First-principles data

compound  space group  theory  remark  energy of mixing from TaPt2 and NbPt2 in the I4/mmm structure [meV/atom]
ordered Ta0.25Nb0.75Pt2  Immm  r2SCAN+SOC  doubtful: it includes the strain energy of another functional's geometry  0.142
ordered Ta0.75Nb0.25Pt2  Immm  PET-OMat-S (machine-learned potential)  doubtful: the cell and its end members may not have kept one structure  -0.904